In4AlPAs4 in R3m, (11-20) surface, 6.4 Å thick film
functional: DFT (PBE)
mean nearest-neighbour (NN) spacing: 2.576 angstrom
extent of the slab's atomic coordinates along the surface normal: 4.921 angstrom
shortest interatomic distance: 2.446 angstrom

Ni3Sn4 in C2/m, (001) surface, 5.0 Å thick film
functional: DFT (PBEsol)
mean nearest-neighbour (NN) spacing: 2.526 angstrom
extent of the slab's atomic coordinates along the surface normal: 2.975 angstrom
shortest interatomic distance: 2.504 angstrom

WMo4 in Fmmm, (010) surface, 8.9 Å thick film
functional: DFT (PBEsol)
mean nearest-neighbour (NN) spacing: 2.650 angstrom
extent of the slab's atomic coordinates along the surface normal: 6.534 angstrom
shortest interatomic distance: 2.641 angstrom

SnPtSe3S, nanosheet
functional: DFT (PBE)
mean nearest-neighbour (NN) spacing: 2.522 angstrom
thickness between the outermost atoms: 3.073 angstrom
unit cell dimension a: 7.518 angstrom
cell length b: 12.99 angstrom
average bond length from S to its 3 closest atoms: 2.486 angstrom
average bond length from Se to its 3 closest atoms: 2.638 angstrom

awaruite (Ni3Fe), (111) surface, 4.0 Å thick film
functional: DFT (PBEsol)
mean nearest-neighbour (NN) spacing: 2.386 angstrom
extent of the slab's atomic coordinates along the surface normal: 1.950 angstrom
shortest interatomic distance: 2.386 angstrom

Na3Cl2Br in P-6m2, (11-20) surface, 8.0 Å thick film
functional: DFT (PBE)
mean nearest-neighbour (NN) spacing: 2.728 angstrom
extent of the slab's atomic coordinates along the surface normal: 6.637 angstrom
shortest interatomic distance: 2.667 angstrom

Li2AgGe in R-3m, (0001) surface, 14.4 Å thick film
functional: DFT (PBE)
mean nearest-neighbour (NN) spacing: 2.600 angstrom
extent of the slab's atomic coordinates along the surface normal: 13.09 angstrom
shortest interatomic distance: 2.562 angstrom

tetragonal SiS2 in I-42d, (110) surface, 13.3 Å film
functional: DFT (PBEsol)
mean nearest-neighbour (NN) spacing: 2.100 angstrom
extent of the slab's atomic coordinates along the surface normal: 13.24 angstrom
shortest interatomic distance: 1.947 angstrom